Calculated properties

Calculations on an O atom (bonded to 2 Ga and 1 Zn; 3.55 Å from the defect) at an O vacancy holding one H (charge +1; as H on metal; the missing O was bonded to 1 Ga and 2 Zn; nearest metals Zn at 1.9 Å, Zn at 2.1 Å, Ga at 2.1 Å, Zn at 2.8 Å and In at 3.3 Å) in InGaZnO4 in the amorphous phase with DFT (r2SCAN) (remark: such values missed their lab check; a learned potential made the glass; includes a lasting rearrangement of the glass) yield a C_Q(¹⁷O) of 2.61 MHz and a quadrupolar asymmetry of 0.55.
With HSE06 on r2SCAN geometries, we obtain for an O atom (bonded to 3 In and 1 Ga; 2.42 Å from the defect) at an O vacancy (charge +2; the missing O was bonded to 3 In; nearest metals In at 2.1 Å, In at 2.2 Å, In at 2.3 Å, In at 3.2 Å and In at 3.3 Å) in amorphous indium gallium zinc oxide with an atomic ratio of In:Ga:Zn = 3:1:1 (remark: such values missed their lab check; a learned potential made the glass) a C_Q(¹⁷O) of -3.55 MHz.
Calculations on an O atom (bonded to 2 In and 1 Zn; 2.74 Å from the defect) at interstitial H (charge -1; as H on metal; nearest metals Zn at 1.7 Å, In at 1.8 Å, Zn at 2.7 Å, Zn at 2.8 Å and Zn at 2.8 Å) in amorphous In-Zn oxide (In:Zn = 1:1) with LAK on r2SCAN geometries (remark: such values missed their lab check; a learned potential made the glass; usually not the lowest form at this charge) yield a C_Q(¹⁷O) of 3.87 MHz.
With LAK on r2SCAN geometries, we obtain for an O atom (bonded to 1 In, 1 Ga and 1 Zn; 1.67 Å from the defect) at interstitial H (charge -1; as a hydroxyl; nearest metals Ga at 2.4 Å, Zn at 2.6 Å, Zn at 2.8 Å, In at 2.9 Å and Ga at 3.0 Å) in amorphous indium gallium zinc oxide with an atomic ratio of In:Ga:Zn = 4:2:3 (remark: such values missed their lab check; a learned potential made the glass; metals trap two of the electrons, and in HSE06 such forms are almost never as stable as charge +1) a C_Q(¹⁷O) of 3.94 MHz.